DFT results

| Formula | Symmetry | Functional | Result |
|---|---|---|---|
| CuMnSbS4 | Imma | r2SCAN meta-GGA | volume magnetization μ_0M 0.33 T; degree of spin polarisation at the Fermi energy 34 % |
| Ca3LaMg2 | Pmc21 | r2SCAN meta-GGA | volume magnetization μ_0M 0.022 T; degree of spin polarisation at the Fermi energy 2 % |
| Pd9PtAg2 | P4/mmm | r2SCAN meta-GGA | volume magnetization μ_0M 0.17 T; degree of spin polarisation at the Fermi energy -36 % |
| CsNpSeF2 | Cmcm | r²SCAN+rVV10 | volume magnetization μ_0M 0.36 T; degree of spin polarisation at the Fermi energy 100 % |
| NiRhPtZn | I-4m2 | r2SCAN meta-GGA | volume magnetization μ_0M 0.38 T; degree of spin polarisation at the Fermi energy -30 % |
| Sr4Al3Si | Pmm2 | r2SCAN meta-GGA | volume magnetization μ_0M 0.021 T; degree of spin polarisation at the Fermi energy -6 % |
| UOAt | P4/nmm | r²SCAN+rVV10 | volume magnetization μ_0M 0.44 T |
| CaCrNpO6 | C2/c | r2SCAN meta-GGA | volume magnetization μ_0M 0.29 T |
| La3Zn4Al4 | Immm | r2SCAN meta-GGA | volume magnetization μ_0M 0.031 T; degree of spin polarisation at the Fermi energy -5 % |
| NiRhPd2 | P4/mmm | r2SCAN meta-GGA | volume magnetization μ_0M 0.60 T; degree of spin polarisation at the Fermi energy -71 % |
| Mg2FeF6 | P42/mnm | r²SCAN+U | volume magnetization μ_0M 0.46 T |
| SrPuCl4 | C2/c | r²SCAN+U | volume magnetization μ_0M 0.42 T |
| Ni5Rh5Pt2 | C2/m | r2SCAN meta-GGA | volume magnetization μ_0M 0.73 T; degree of spin polarisation at the Fermi energy -37 % |
| C4H10Cl4NbS2 | P21 | r²SCAN+rVV10 | volume magnetization μ_0M 0.040 T |
| La5Mg3 | Cmmm | r2SCAN meta-GGA | volume magnetization μ_0M 0.066 T; degree of spin polarisation at the Fermi energy 7 % |
| Ni7Sn | Fm-3m | r2SCAN meta-GGA | volume magnetization μ_0M 0.48 T; degree of spin polarisation at the Fermi energy -69 % |
| FePt5 | Cmmm | r2SCAN meta-GGA | volume magnetization μ_0M 0.68 T; degree of spin polarisation at the Fermi energy -13 % |
| YFe4Ge2 | P42/mnm | r2SCAN meta-GGA | volume magnetization μ_0M 1.09 T; degree of spin polarisation at the Fermi energy -31 % |
| RbTc(PO4)2 | C2/m | r2SCAN meta-GGA | volume magnetization μ_0M 0.13 T; degree of spin polarisation at the Fermi energy 100 % |
| Fe2PtAu | Pmmm | r2SCAN meta-GGA | volume magnetization μ_0M 1.35 T; degree of spin polarisation at the Fermi energy -55 % |
| Ba3Ag | Immm | r2SCAN meta-GGA | volume magnetization μ_0M 0.032 T; degree of spin polarisation at the Fermi energy 40 % |
| Y12Fe6Bi | Im-3 | r2SCAN meta-GGA | volume magnetization μ_0M 0.21 T; degree of spin polarisation at the Fermi energy -16 % |
| Co4RhIr | Immm | r2SCAN meta-GGA | volume magnetization μ_0M 1.51 T; degree of spin polarisation at the Fermi energy -35 % |
| RbAgPu2Se4 | Cmcm | r²SCAN+rVV10 | volume magnetization μ_0M 0.51 T |
| orthorhombic BaPuO3 | - | r²SCAN+U | volume magnetization μ_0M 0.55 T |
| CeClF2 | Cmcm | r²SCAN+U | volume magnetization μ_0M 0.16 T |
| La5AlSn2 | I4/mcm | r2SCAN meta-GGA | volume magnetization μ_0M 0.082 T; degree of spin polarisation at the Fermi energy 36 % |
| V3Ga4 | P4/nmm | r2SCAN meta-GGA | volume magnetization μ_0M 0.008 T; degree of spin polarisation at the Fermi energy -14 % |
| C12H24N2O6S2V | P1 | r²SCAN+rVV10 | volume magnetization μ_0M 0.028 T |
| Au2PuCl6 | C2/c | r²SCAN+rVV10 | volume magnetization μ_0M 0.20 T; degree of spin polarisation at the Fermi energy 62 % |
| C14H20CoN8O8 | P-1 | r²SCAN+rVV10 | volume magnetization μ_0M 0.076 T |
| BaCu2MnCl8 | C2/m | r²SCAN+U+rVV10 | volume magnetization μ_0M 0.11 T |